At the HSE06 hybrid DFT level, Cu$_2$SiS$_3$(010) (#44) (film thickness 10.8 Å) shows a nearest-neighbor distance averaged over all atoms of 2.160 Å, a slab thickness between the outermost nuclei of 9.161 Å and a shortest interatomic distance of 2.068 Å. According to PET-OMat-S (machine-learned potential), InGaB$_4$As$_6$ (#8) has a ΔE$_f$ of 0.1 eV per atom. At the r²SCAN+SOC level, a neutral S interstitial in Ba2S (P4/nmm) (24-atom cell, Ba-rich) shows a ΔE$_f$ of 0.0 eV. According to N12-SX, the (11-20) surface of HgIn4P4S (R3m) (4.2 Å film) has a computed band gap of 2.6 eV. According to DFT (PBEsol), orthorhombic perovskite zinc metagermanate has a volume per atom of 9 Å^3/atom. According to HSE03, Hg substituting for In in BaAuZnIn (R3m) (1 in 8) has an average DOS within approximately ±0.4 eV of the Fermi level of 0.576 states/eV per atom. According to DFT (PBEsol), a (110)-oriented film of Ti$_5$In$_4$ (with a thickness of about 7 Å) has a work function φ of 4.3 eV. At the MACE-MPA-0 (machine-learned potential) level, the neutral Si vacancy in Ca$_2$Pd$_2$Si (#43) (relative to the pure elements, supercell of 30 atoms) shows a ΔE$_f$ of 2.1 eV. According to WC, Ag$_4$SbAs$_3$Se$_4$ (#6) has an average DOS within approximately ±0.4 eV of the Fermi level of 0.141 states/eV per atom. At the HSEsol level, the (100) surface of Sc5SiSe4 (I4/m) (4.3 Å film) (remark: doubtful) shows a work function φ of 3.2 eV. At the DFT (PBEsol) level, MgAgF$_4$ (#14) shows an a-axis lattice constant of 5.697 Å, a b-axis lattice constant of 4.899 Å and a c lattice constant of 5.671 Å. At the r²SCAN+rVV10 level, a Fe atom occupying a Nb lattice site in 211 MAX phase Nb$_2$AlC (1 out of 16) shows a ΔE$_{sub}$ of 2.1 eV.